DFT results

Compound, Symmetry, Method, Remark, "E_onset (direct absorption, α = 1/μm) [eV]", Theoretical absorption onset energy minus bandgap [eV], "E_onset (direct absorption, α = 10/μm) [eV]", α at 589 nm (direct transitions only) [per μm], Ideal solar cell efficiency for a 0.5 μm thick absorber with direct absorption only [%]
NaSrSmCl6, P-31c, r2SCAN+rVV10 shifted to the HSE06 gap, 4f levels left out, 6.57, 0.18, 6.66, 0.00, 0.0